First-principles data

1. Rh1 Si1 (space group P213, #198), freestanding (111) thin film (t = 0.54 nm), asymmetric slab of 8 atomic layers, Rh-terminated top surface cut 0.81 Å above the next Si layer: PBEsol on rescaled r2SCAN geometries (remark: this method missed its lab check on elements' work functions) work function (mean of the top and bottom faces) 4.91 eV
2. amorphous Ga-Zn oxide (Ga:Zn = 1:2), O atom (bonded to 1 Ga and 3 Zn; 2.73 Å from the defect) at interstitial H (charge +1; as a hydroxyl; nearest metals Ga at 2.4 Å, Zn at 2.4 Å, Zn at 2.4 Å, Zn at 2.7 Å and Zn at 2.9 Å): r²SCAN (remark: not checked against measurements; a learned potential made the glass; includes a lasting rearrangement of the glass; without the cell's charged background, about 0.2 eV higher per unit of positive charge; with the core hole its sign may differ) initial-state O 1s binding-energy shift (relative to its element's mean in the defect-free film) -0.07 eV, initial-state O 1s binding-energy shift (relative to the same atom without the defect) -0.01 eV
3. amorphous InGaZnO_x (In/Ga/Zn molar ratio 3/2/1), O atom (neighbours Ga at 1.97 Å (which has 5 O), Zn at 2.01 Å (4 O), In at 2.06 Å (5 O), In at 2.27 Å (6 O); 3.12 Å from the defect) at interstitial H (charge -1; as H on metal; nearest metals Ga at 1.8 Å, In at 2.0 Å, Zn at 2.4 Å, In at 2.5 Å and Ga at 2.8 Å): r²SCAN (remark: not checked against measurements; a learned potential made the glass; usually not the lowest form at this charge; includes a lasting rearrangement of the glass; without the cell's charged background, about 0.2 eV higher per unit of positive charge; with the core hole its sign may differ) initial-state O 1s binding-energy shift (relative to its element's mean in the defect-free film) 0.76 eV, initial-state O 1s binding-energy shift (relative to the same atom without the defect) 0.57 eV
4. amorphous Si3N4 with 4.3×10¹⁴ cm⁻² NH2 and 4.3×10¹⁴ cm⁻² NH, reaction N-H* + Hf(NMe2)4 → N-Hf(NMe2)3* + HNMe2 (Hf(NMe2)4 = tetrakis(dimethylamido)hafnium) at a full inhibitor layer of butyltrihydroxysilane (bound by Si(nBu)(OH)3 + NH2* → SiC4H11O3* + NH3; 3.4 per nm²), in-plane cell area 1.16 nm², pressure of the gas 10 Pa: transition-state theory on ωB97M-V//r2SCAN+rVV10 (remark: not checked against measurements; from a constrained structure, not a true saddle; its edge-sharing tetrahedra may be unusually reactive; one patch of a glass that a learned potential made; the slab has a lower form; with estimated vibrations) log10 of the rate constant of the reaction from the adsorbed state in s⁻¹ (250 °C) -54.6
5. vitreous HfSiO4, one H2 molecule, passing through a ring of 3 Hf, 2 Si and 5 O at one periodic cell's bottleneck, centred 2.06 Å from the nearest atom of the undisturbed structure, closest contact 2.22 Å between H of the gas and O of the glass: transition-state theory on r2SCAN+rVV10 (remark: not checked against measurements; a learned potential made the glass; the top is approximate, as no saddle converged; uncertain by an order of magnitude or more; a real film may be far more permeable) log10 of the permeability in mol/(m s Pa) (that cell's, dilute gas, 25 °C) -24.4, log10 of the permeability in mol/(m s Pa) (that cell's, dilute gas, 200 °C) -20.3, log10 of the permeability in mol/(m s Pa) (that cell's, dilute gas, 400 °C) -18.2, log10 of the permeability in mol/(m s Pa) (that cell's, dilute gas, 900 °C) -16.1
6. TaCp(CO)4 adsorbed on Al-terminated Al3Ta(110): detailed balance with unit sticking on r2SCAN+rVV10//rev-vdW-DF2 (remark: the same calculation in rev-vdW-DF2 missed its lab check on binding energies) log10 of the desorption rate constant in s⁻¹ (200 °C) 8.9, log10 of the desorption rate constant in s⁻¹ (300 °C) 10.6, log10 of the desorption rate constant in s⁻¹ (400 °C) 11.7
7. a single Mo adatom on Mo(100): RPBE (remark: the same calculation in r2SCAN+rVV10 missed its lab check on barriers; probably depends on the cell's size) hopping diffusion barrier in the easiest direction 1.773 eV, barrier for exchange with a surface atom 1.562 eV
8. polar orthorhombic (Pca21) Hf0.5Zr0.5O2, (011) film at -3% biaxial strain, one quasi-random Hf16Zr16O64 cell: r2SCAN+rVV10 density 8.535 g/cm³, effective polar phonon frequency 323 cm-1
9. In1 Sb1 (space group F-43m, #216), antiphase domain boundary on (110), offset in-plane from the ideal structure, fixed normal stress giving 3% compression along the normal, incl. work against it, fault separation d = 30 Å: HSE06 on r2SCAN geometries (remark: not checked against measurements; the cell has little or no gap) calculated band gap without the fault 0.289 eV
10. gas-phase dissociative ionization e⁻ + TiH(NHMe)3 → TiH(NHMe)2⁺ + NHMe + 2 e⁻: ωB97M-V//ωB97X-D3(BJ) (remark: not checked against measurements) thermochemical threshold energy at 0 K 10.11 eV
11. Mo(C4H6)⁻ + CO⁺ ion-pair channel of gas-phase Mo(C4H6)(CO) under electron impact, ligand: butadiene: B2GP-PLYP-D3(BJ)//ωB97X-D3(BJ) (remark: not checked against measurements; a ground state's spin is unsure) thermochemical threshold energy at 0 K 15.96 eV
12. cubic Laves phase Al2Y: PBEsol + Boltzmann transport (remark: the same calculation in r2SCAN missed its lab check) phonon-limited resistivity at 295 K 34.2 μΩ cm, phonon-limited resistivity at 373 K 43.2 μΩ cm, phonon-limited resistivity at 673 K 69.7 μΩ cm
13. amorphous InGaZnO_x (In/Ga/Zn molar ratio 1/2/1), Ga atom (neighbours O at 1.85, 1.86 and 1.92 Å; nearest metal Zn at 2.85 Å; 1.82 Å from the defect) with the most spin in its sphere at an O vacancy (charge +1; the missing O was bonded to 2 Ga and 1 Zn; nearest metals Zn at 1.8 Å, Ga at 1.8 Å, Ga at 2.9 Å, Ga at 3.2 Å and Ga at 3.2 Å): HSE06 on r2SCAN geometries (remark: not checked against measurements; a learned potential made the glass; this method's Ga and In couplings were 30 to 70% too small in two measured radicals; the isotropic part lacks core polarization; this form is never the stable one in HSE06) isotropic ⁶⁹Ga hyperfine coupling 2255 MHz, principal ⁶⁹Ga hyperfine value (smallest in size) 2174 MHz, principal ⁶⁹Ga hyperfine value (middle in size) 2174 MHz, principal ⁶⁹Ga hyperfine value (largest in size) 2416 MHz
14. H/Si(001)-(2×1), reaction SnH4(g) + H* → SnH3* + H2(g) (exchange with a surface group; the two bonds swap partners) at a surface Ge atom next to Ge, 2.36 nm² slab cell: r2SCAN+rVV10 length of the new Sn-Ge bond in the product 2.60 Å
15. amorphous InGaZnO_x (In/Ga/Zn molar ratio 1/1/2), O atom (bonded to 4 Zn; 3.57 Å from the defect) at an O vacancy holding one H (charge -1; as H on metal; the missing O was bonded to 1 In, 1 Ga and 2 Zn; nearest metals In at 1.7 Å, In at 2.1 Å, Zn at 2.2 Å, Ga at 2.7 Å and Zn at 3.2 Å): LAK on r2SCAN geometries (remark: such values missed their lab check; a learned potential made the glass; metals trap two of the electrons, and in HSE06 such forms are almost never as stable as charge +1; includes a lasting rearrangement of the glass) quadrupole coupling C_Q of ¹⁷O 5.17 MHz
16. amorphous Ga2O3, Ga atom (neighbours O at 1.82, 1.86 and 1.93 Å; nearest metal Ga at 2.78 Å; 1.76 Å from the defect) with the most spin in its sphere at an O vacancy (charge +1; the missing O was bonded to 2 Ga; nearest metals Ga at 1.8 Å, Ga at 1.9 Å, Ga at 2.6 Å, Ga at 3.6 Å and Ga at 3.6 Å): r²SCAN (remark: not checked against measurements; a learned potential made the glass; the structure isn't a minimum in HSE06; this method's Ga and In couplings were 30 to 70% too small in two measured radicals; the isotropic part lacks core polarization; this form is never the stable one in HSE06) isotropic ⁶⁹Ga hyperfine coupling 2062 MHz, principal ⁶⁹Ga hyperfine value (smallest in size) 1985 MHz, principal ⁶⁹Ga hyperfine value (middle in size) 1986 MHz, principal ⁶⁹Ga hyperfine value (largest in size) 2215 MHz
17. rhombohedral LaAlO3 (space group R-3c, #167), tin replacing lanthanum: r2SCAN with HSE06 band edges (remark: this method missed its lab check on levels) zero phonon line (electron capture at charge +1) 2.73 eV, relaxation energy (electron capture at charge +1) 1.62 eV, mean phonon energy (electron capture at charge +1) 57 meV, lower bound on the Huang Rhys factor (electron capture at charge +1) 28.6, classical barrier to nonradiative capture (electron capture at charge +1) 0.19 eV, emission width at 300 K (electron capture at charge +1) 0.80 eV
18. Ga1 In1 O4 Zn1 (space group R3m, #160), tungsten replacing indium, ordered approximant, net defect charge +3 e, 1×10²⁶ defects/m³, e-ph scattering omitted: PBEsol (partly with r2SCAN force constants) + T-matrix and Boltzmann transport (remark: the same calculation in r2SCAN missed its lab check on dopants that give free carriers; the defect's scattering is probably a little low; the change in the bonds probably reaches beyond the atoms calculated; the real, disordered material conducts heat much less well) mean phonon-defect scattering rate from the force-constant change alone (0.5 THz) 0.16 ns⁻¹, mean phonon-defect scattering rate from the force-constant change alone (1 THz) 2.4 ns⁻¹, mean phonon-defect scattering rate from the force-constant change alone (1.5 THz) 59 ns⁻¹, mean phonon-defect scattering rate from the force-constant change alone (2 THz) 180 ns⁻¹, mean phonon-defect scattering rate from the force-constant change alone (3 THz) 97 ns⁻¹, mean phonon-defect scattering rate from the force-constant change alone (4 THz) 120 ns⁻¹
19. isolated neutral He–Zr atom pair, energetically most favorable electronic state identified: scalar-relativistic r2SCAN energy of the next electron configuration found above the lowest (2.4 Å apart) 0.21 eV
20. fcc Cu(111) / 1 atomic plane of hcp Ru(0001) / fcc Cu(111) junction, bottom/middle/top, surface cell ratio 13:12:13, ε_max = 1.8%, in-plane rotation of close-packed rows between adjacent crystals 16° (lower interface), 16° (upper interface), leads co-oriented: r²SCAN (remark: this method missed its lab check; an idealized interface; a layer is distorted or partly rebuilt; it has moments that may be an artifact; a lower structure may exist) work of adhesion (between the Ru and the upper Cu) 3.62 J/m²
21. the reaction MoO(NH)Cl2* → MoOCl2* + NH* on Mo/N-terminated β-Mo2N(001): harmonic transition-state theory on r2SCAN+rVV10//rev-vdW-DF2 (remark: the same calculation in rev-vdW-DF2 missed its lab check on barriers) log10 of the forward rate constant in s⁻¹ (200 °C) -2.7, log10 of the forward rate constant in s⁻¹ (300 °C) 0.0, log10 of the forward rate constant in s⁻¹ (400 °C) 1.9, log10 of the backward rate constant in s⁻¹ (300 °C, per site at unit coverages) 4.2
22. amorphous AlF3, reaction Al* + 3 F* + 3 C2H6(g) → Al vacancy + Al(C2H5)3(g) + 3 HF(g) at a top Al atom (originally bonded to 5 F), 1.39 nm² cell: ωB97M-V//r2SCAN+rVV10 (remark: r2SCAN+rVV10 missed its lab check on which materials etch; one site of one small amorphous model) overall reaction energy per atom removed 10.28 eV
23. Cl-doped amorphous In-Ga-O (one Cl_O, In:Ga = 1:1), n-type limit (EF at the CBM), chemical potentials set by ½Cl2 and ½O2, original first shell of the O site: Ga at 1.83 Å, In at 2.09 and 2.10 Å: HISS (remark: a learned potential made the glass; not checked against measurements; one site in one model; the ion has left its site, so it's more like an interstitial near a neutral vacancy) formation energy (charge -1) 2.86 eV
24. gaseous SnCl3(NSi2H6)⁺, doublet, cation of: trichloro(disilylamido)tin: ωB97X-D3(BJ) (remark: the ion is at best metastable) Hirshfeld charge on the Sn atom 0.66 e, Hirshfeld charge on each Cl atom -0.06 e, Hirshfeld charge on the disilylamido ligand 0.52 e, Hirshfeld spin population on the Sn atom 0.03, Hirshfeld spin population on each Cl atom 0.01, Hirshfeld spin population on the disilylamido ligand 0.96
25. Ga1 N1, gallium on the nitrogen site, μ_tot(q = +1) = 3 μB, μ_tot(q = 0) = 2 μB: DD-r2SCAN transition level above valence band (+1/0) 2.35 eV, transition level below conduction band (+1/0) 1.34 eV
26. missing O atom near the interface of amorphous Al2O3 with amorphous SiO2, layer: amorphous Al2O3, distance from interface 1: 3.7 Å, bonded atoms: 3 Al: HSE (remark: one site in one model; shallow levels aren't counted; includes a wider rearrangement of the stack; a lower structure may be missing) stable charge with the Fermi level at the VBM of amorphous Al2O3 2 e, stable charge with the Fermi level at the CBM of amorphous Al2O3 0.00 e
27. surface reaction CH3C(C)C(C)CHCHCC(ads) + O(ads) → CH2C(C)C(C)CHCHCC(ads) + OH(ads) on Ru(0001): rev-vdW-DF2 (remark: this method missed its lab check) activation barrier from the separately adsorbed reactants 1.31 eV
28. a-HfO2 with a surface OH coverage of 6.7 per nm², tetrakis(dimethylamido)hafnium adsorbed on a full inhibitor layer of trimethoxy(phenyl)silane (bound by SiPh(OMe)3 + H* → SiC8H11O2* + CH4O; 2.5 per nm²), in-plane cell area 1.19 nm², pressure of the gas 10 Pa: transition-state theory on rev-vdW-DF2//r2SCAN+rVV10 (remark: not checked against measurements; one patch of a glass that a learned potential made; with estimated vibrations) log10 of the equilibrium fractional coverage by the intact molecule, ignoring reactions (250 °C) -9.3
29. reaction Al(CH3CH(CH2)CH3)(hfac)* → Al(CH3CH(CH2)CH3)* + hfac* on Al-terminated θ-CuAl2(001), hfac: hexafluoroacetylacetonate: rev-vdW-DF2 (remark: the barrier may be too low, as DFT didn't follow the whole path) Al-O distance in the transition state (breaking bond) 2.55 Å, magnitude of the transition state's imaginary frequency (rigid slab) 57 cm-1, net Bader charge on the adsorbate in the transition state -1.81 e, zero-point correction to the forward barrier -0.04 eV
30. clean (111) facet of Cu, tetrakis(tert-butoxo)hafnium adsorbed on a full inhibitor layer of acetylacetone (enol) (bound by Hacac → C5H7O2* + ½ H2; 2.7 per nm²), lateral cell area: 1.48 nm²: r2SCAN+rVV10 (remark: not checked against measurements; the inhibitors move aside, over an unknown barrier) molecular adsorption energy (negative if bound) -0.76 eV
31. gas-phase reaction Y(OMe)3 + NH3 → Y(NH2)(OMe)2 + MeOH: r2SCAN-D4//ωB97M-V (remark: not checked against measurements; the saddle lies below the separated products; the reactants first form a complex; the barrier from the reactants' complex may be much higher) activation enthalpy at 298 K (one step, from separated reactants) -32.5 kJ/mol
32. Ag_6 on graphene, lowest-energy isomer identified, without surface reaction: rev-vdW-DF2 (remark: the same calculation in r2SCAN+rVV10 missed its lab check) binding energy per atom against isolated adatoms (positive if bound) 1.41 eV, energy per atom relative to the bulk metal 1.18 eV, binding energy per atom against free atoms (positive if bound) 1.59 eV, energy to split into adsorbed clusters of 4 and 2 atoms 2.01 eV, energy to split into adsorbed clusters of 3 and 3 atoms 2.86 eV